DFT results

r2SCAN on r2SCAN+rVV10 geometries gives a free-standing (100) film of 6 cation layers cut from antipolar orthorhombic (Pbca) Hf0.5Zr0.5O2 (indexed on a 10.0 × 5.2 × 5.1 Å cell, Hf and Zr in alternate planes, with 2 HF taken up on each face per 27 Å² cell) (remark: not checked against measurements; the bare film is only metastable) a reaction energy per HF taken up by the bare film (negative if exothermic) of -2.405 eV.

PBEsol on r2SCAN+rVV10 geometries predicts that a vacuum-separated HfO$_2$ (111) slab containing 5 cation planes and constructed from the nonpolar orthorhombic structure (space group Pbcn) (indexing cell 4.9 Å × 5.7 Å × 5.2 Å, H$_2$O uptake of 2 per 48 Å² per side) (remark: the same calculation in r2SCAN+rVV10 missed its lab check; the bare film is only metastable; it may have no barrier to the lower form; only metastable) has a reaction energy per H$_2$O taken up by the bare film (negative if exothermic) of -1.830 eV.

r2SCAN on r2SCAN+rVV10 geometries gives a vacuum-separated ZrO$_2$ (011) slab containing 8 cation planes and constructed from the non-centrosymmetric orthorhombic structure (space group Pca2_1) (polar axis [001], NH$_3$-covered surfaces (3 NH$_3$/38 Å² each)) (remark: not checked against measurements; includes the effect of the field from its faces' net charge; the bare film is only metastable; it may have no barrier to the lower form; only metastable) a reaction energy per NH$_3$ taken up by the bare film (negative if exothermic) of -0.931 eV.